Simulation summary

Q: What does DFT-r2SCAN give for the carbon-chlorine pair (C_i–Cl_C) in 4H-SiC (on the hexagonal site of C, net spin 0 μB at charge +1 and 1 μB at charge 0, in a metastable form at charge +1) (remark: it has rearranged away from the named sites)?
A: The mass-weighted atomic displacement between the relaxed +1 and 0 charge states is 1.00 amu^½ Å and the peak atomic displacement for the +1/0 charge-state pair is 0.13 Å.